With PBEsol, we obtain for tetragonal PrSbTe (#129) a formation energy from the elements of -1.17 eV atom⁻¹.
With PET-OMat-S (machine-learned potential), we obtain for tetragonal ordered Al0.5Ga0.5Sb (#115) a formation energy from the elements of -0.14 eV atom⁻¹.
Calculations on Y2MnNiCo2 (Pmma) (1 + 1 superlattice) with RPBE (remark: doubtful: it includes the strain energy of another functional's geometry) yield a formation energy from the elements of -0.13 eV atom⁻¹.
Calculations on Cd4AsPCl2 (Pm) (2 + 2 superlattice) with PBEsol yield a formation energy from the elements of -0.33 eV atom⁻¹.
With PBE, we obtain for cubic WNbMo2 (#225) a formation energy from the elements of -0.11 eV atom⁻¹.
Calculations on orthorhombic LaThZn4 (#47) (periodic 1/1 multilayer) with MACE-MPA-0 (machine-learned potential) yield a formation energy from the elements of -0.32 eV atom⁻¹.
Calculations on hexagonal ordered CoS0.5Se0.5 (#187) with r2SCAN yield a formation energy from the elements of -0.20 eV atom⁻¹.
Calculations on orthorhombic CuNi2Ge2 (#51) with LDA (remark: doubtful: it includes the strain energy of another functional's geometry) yield a formation energy from the elements of -0.24 eV atom⁻¹.
Calculations on cubic DyPtBi (#216) with PBE yield a formation energy from the elements of -0.94 eV atom⁻¹.
With MS2, we obtain for Mo4S2Se5Te (P3m1) (remark: doubtful: it includes the strain energy of another functional's geometry) a formation energy from the elements of -0.66 eV atom⁻¹.
Calculations on HfGeSi4C6 (P3m1) (2 + 2 superlattice) with PBEsol yield a formation energy from the elements of -0.05 eV atom⁻¹.
With PET-MAD-S 1.6 (machine-learned potential), we obtain for monoclinic ordered Cd0.75Zn0.25S0.5Te0.25Se0.25 (#6) (periodic 1/1 multilayer) a formation energy from the elements of -0.76 eV atom⁻¹.
Calculations on VMoN2 (P-3m1) with LDA (remark: doubtful: it includes the strain energy of another functional's geometry) yield a formation energy from the elements of -1.17 eV atom⁻¹.
Calculations on EuCd2SbAs (P3m1) (1 + 1 superlattice) with PBE yield a formation energy from the elements of -0.56 eV atom⁻¹.
With PBEsol, we obtain for hexagonal LaYBr3Cl3 (#174) (periodic 1/1 multilayer) a formation energy from the elements of -2.26 eV atom⁻¹.
With PBEsol, we obtain for trigonal AlGaCO (#156) (periodic 3/3 multilayer) a formation energy from the elements of -0.79 eV atom⁻¹.